Calculations on NaAu3HfTe4 (space group P-43m) with HSE06 hybrid DFT (remark: doubtful: it includes the strain energy of another functional's geometry) yield a formation energy of -0.56 eV/atom.
With HSE06 hybrid DFT, we obtain for hafnium vanadium ruthenium nitride (Hf4VRuN4) (space group Cm) a formation energy of -1.36 eV/atom.
With r2SCAN-L, we obtain for palladium monotelluride (PdTe) (space group Fm-3m) a formation energy of -0.26 eV/atom. Measurements on PdTe (kotulskite, P63/mmc) find a formation enthalpy of -37.7 kJ/mol, or -0.195 eV/atom (298.15 K).
With SCAN+rVV10, we obtain for CsRb2CoO4 (space group I-4m2) (remark: doubtful: it includes the strain energy of another functional's geometry) a formation energy of -1.40 eV/atom.
Calculations on Fe6GaSn (space group P-6m2) with revTPSS (remark: doubtful: it includes the strain energy of another functional's geometry) yield a formation energy of -0.06 eV/atom.
With SCAN, we obtain for cerium iridium cobalt silicide (CeIrCoSi2) (space group I-4m2) (remark: doubtful: it includes the strain energy of another functional's geometry) a formation energy of -0.94 eV/atom.
Calculations on W3Au intermetallic (space group Pm-3n) with r2SCAN meta-GGA yield a formation energy of 0.38 eV/atom.
With PET-OMat-S (machine-learned potential), we obtain for L10 PdNi a formation energy of 0.02 eV/atom.
With HSE06 hybrid DFT, we obtain for Mg2Y3Sn intermetallic (space group P-3m1) (remark: doubtful: it includes the strain energy of another functional's geometry) a formation energy of -0.42 eV/atom.
With DFT (PBEsol), we obtain for LiZn5Ga4 intermetallic (space group R-3m) (remark: doubtful: it relaxed to a cell whose proportions differ from the given one's by over 8%) a formation energy of 0.02 eV/atom.
With r2SCAN meta-GGA, we obtain for thorium tin selenide (ThSnSe3) (space group P21/m) a formation energy of -1.36 eV/atom.
With SevenNet-0 (machine-learned potential), we obtain for vanadium tin platinum telluride (VSn2PtTe8) (space group P-3m1) (remark: doubtful: it includes the strain energy of another functional's geometry) a formation energy of -0.27 eV/atom.
With optPBE-vdW, we obtain for ScTaPd6 intermetallic (space group Amm2) (remark: doubtful: it includes the strain energy of another functional's geometry) a formation energy of -0.67 eV/atom.
With r2SCAN meta-GGA, we obtain for AlLaAs2O6 (space group R-3) a formation energy of -2.38 eV/atom.
Calculations on yttrium titanium tantalum oxide (YTiTa2O8) (space group P2) with DFT-LDA (remark: doubtful: it includes the strain energy of another functional's geometry) yield a formation energy of -3.37 eV/atom.
With AM05, we obtain for VBaO2H (space group P4/mmm) a formation energy of -2.04 eV/atom.
With PET-OMat-S (machine-learned potential), we obtain for molybdenum tetraboride (MoB4) (space group Immm) a formation energy of -0.13 eV/atom.
With DFT (PBEsol), we obtain for yttrium scandium aluminum nitride (Y3Sc3Al2N8) (space group R3m) a formation energy of -1.66 eV/atom.
With DFT-LDA, we obtain for C28Cl14O6 (space group P21/c) (remark: doubtful: it includes the strain energy of another functional's geometry) a formation energy of -0.23 eV/atom.
Calculations on Cu2SiTe3 (space group Imm2) with DFT (PBEsol) yield a formation energy of -0.04 eV/atom.
Calculations on MoRu8 intermetallic (space group I4/mmm) with r2SCAN meta-GGA yield a formation energy of 0.10 eV/atom.
With MACE-MPA-0 (machine-learned potential), we obtain for calcium nickel aluminum silicide (CaNi2AlSi) (space group I-4m2) a formation energy of -0.48 eV/atom.
With vdW-DF-C09, we obtain for Hf3Sn2Se7Te3 (space group P3m1) (remark: doubtful: it includes the strain energy of another functional's geometry) a formation energy of -0.83 eV/atom.
With SOGGA, we obtain for cobalt silicide (Co4Si5) (space group I4/mmm) (remark: doubtful: it includes the strain energy of another functional's geometry) a formation energy of -0.30 eV/atom.